Computed values

Task: estimate the r2SCAN result for HfZrTiIn in Pmmm.
Answer: density of states within about 0.4 eV of the Fermi level 1.004 states/eV per atom and energy of mixing from HfTi2In and HfZr2In in the P4/mmm structure 10.69 meV/atom

Q: What does TM give for molybdenum-site antimony (Sb_Mo) (site 1 of 2) in TaWMo2Se8 in Cm (1 out of 4)?
A: The density of states within about 0.4 eV of the Fermi level is 0.416 states/eV per atom.

Task: estimate the TASK result for the MgYPd2 (110) surface in P4/mmm (film thickness 7.1 Å).
Answer: calculated band gap 0.00 eV

Task: estimate the PBEsol result for LiHf2N3 in C2/m (remark: doubtful: it relaxed to a cell whose proportions differ from the given one's by over 8%).
Answer: hole mass (harmonic mean over directions) 0.747 m_e

Task: estimate the r2SCAN+D3(BJ)+SOC result for Ta4Pt in I4/m.
Answer: density of states within about 0.2 eV of the Fermi level 0.681 states/eV per atom

Task: estimate the r2SCAN result for the VNbO4 (001) surface in P2/c (film thickness 10.0 Å).
Answer: magnetic moment 0.33 μB/atom

Q: What does PBEsol+DMFT give for the (101) surface of Z-phase TaCrN in P4/nmm (11.1 Å film)?
A: The largest lasting moment of a d shell in the paramagnet is 0.764 μB, the largest instantaneous moment of a d shell is 2.249 μB and the mass enhancement of the quasiparticles is 1.337.

Q: What does MS0 give for Zr2TiN3 in P-62c?
A: The volume is 12.2 Å³/atom.